Simulation summary

When W3S4Te2 [Cm] is calculated with SevenNet-0+D3(BJ) (machine-learned potential), the volume is 19.8 Å³/atom.
We ran PET-OMat-S (machine-learned potential) on Fe2PtNi [I4/mmm] and found that its volume is 12.6 Å³/atom.
We ran r2SCAN meta-GGA on a (010)-oriented NaMn3O6 surface [C2/m] (16.9 Å slab) and found that its work function is 4.23 eV.
We ran HSE06 hybrid DFT on Sn substituting for Si in ZnIn6SiN8 [P-42m] (1 in 4) (remark: doubtful: it includes the strain energy of another functional's geometry) and found that its substitution energy is 2.93 eV.